Calculated properties

According to transition-state theory on optB88-vdW//r2SCAN+rVV10, the reaction Hf(NEtMe)4 → HfC12H32N4(H)* (in which the surface's O-H bond parts, with what it took from the surface in brackets; Hf(NEtMe)4 = tetrakis(ethylmethylamido)hafnium) at a full inhibitor layer of (dimethylamino)trimethylsilane (bound by SiMe3(NMe2) + H* → SiC3H9* + C2H7N; 2.5 per nm²), less one molecule per cell, on a-HfO2 slab with 6.7 surface OH per nm² (1.19 nm² supercell, gas pressure 10 Pa) (remark: not checked against measurements; a product has no bond to the surface, and might desorb; crowded by its periodic images; one patch of a glass that a learned potential made; the product can fall back, so it assumes a further step that takes 1 s; with estimated vibrations) has a log10 of the net rate per site in s⁻¹ at 150 °C, for this reaction in the absence of competing ones of -4.2, a log10 of the net rate per site in s⁻¹ at 250 °C, for this reaction in the absence of competing ones of -6.0 and a log10 of the net rate per site in s⁻¹ at 350 °C, for this reaction in the absence of competing ones of -8.0.

According to transition-state theory on r2SCAN+rVV10, the reaction [C4H9S]* + Y(MeCp)3 → MeCp* + [C4H9S]Y(MeCp)2 (Y(MeCp)3 = tris(methylcyclopentadienyl)yttrium) at a full inhibitor layer of butanethiol (bound by BuSH → C4H9S* + ½ H2; 5.6 per nm²) on bare TiN(100) (1.78 nm² cell, gas at 10 Pa) (remark: not checked against measurements; an inhibitor lifts off the surface, over an unknown barrier; from a constrained structure, not a true saddle; the reference layer relaxed to a lower form; with estimated vibrations) has a log10 of the fraction of impinging molecules that react at 250 °C of -47.2.

At the r2SCAN+rVV10 level, the reaction C4H9S* + H2O → Et2S + OH* at a full inhibitor layer of diethyl sulfide (bound by Et2S → C4H9S* + ½ H2; 2.7 per nm²) on clean Cu(111) (1.48 nm² of surface per supercell) shows a Bader charge on the reacting C atom in the transition state of -0.36 e, a Bader charge on the reacting S atom in the transition state of -0.07 e, a Bader charge on the reacting O atom in the transition state of -1.18 e and a Bader charge on the reacting H atom in the transition state of 0.51 e.

At the r2SCAN+rVV10 level, HfCl4 adsorbed on a full inhibitor layer of octylphosphonic acid (bound by OctPO3H2 → PC8H18O3* + ½ H2; 5.4 per nm²) on bare W(110) (1.48 nm² cell) shows a nearest-neighbor distance from the molecule's Hf to inhibitor H of 3.17 Å, a vertical distance of the precursor's Hf above the undisturbed layer's highest heavy atom of 1.5 Å and a net charge of the adsorbed molecule by Bader charge analysis of -0.10 e.

At the transition-state theory on optB88-vdW//r2SCAN+rVV10 level, the reaction O-[C5H10F3Si]* + MoO2Cl2 → O-MoOCl2(O[C5H10F3Si])* at a full inhibitor layer of (dimethylamino)dimethyl(3,3,3-trifluoropropyl)silane (bound by SiMe2(C2H4CF3)(NMe2) + H* → SiC5H10F3* + C2H7N; 2.1 per nm²), less one molecule per cell, on a-SiO2 slab with 4.1 surface OH per nm² (1.45 nm² supercell, gas pressure 10 Pa) (remark: not checked against measurements; one patch of a glass that a learned potential made; the slab has a lower form; with estimated vibrations) shows a log10 of the forward rate constant from the adsorbed state (s⁻¹) at 400 °C of 0.5.

At the rev-vdW-DF2//r2SCAN+rVV10 level, the reaction Ru(acac)3 → C15H20O6Ru* + H* (by C-H scission; Ru(acac)3 = tris(acetylacetonato)ruthenium) at a full inhibitor layer of acetic acid (bound by AcOH → C2H3O2* + ½ H2; 7.6 per nm²) on bare Ru(0001) (1.57 nm² cell) (remark: not checked against measurements; a product has no bond to the surface, and might desorb; the inhibitors move aside, over an unknown barrier) shows a ΔE_rxn (separated reactants → adsorbed products) of 0.90 eV.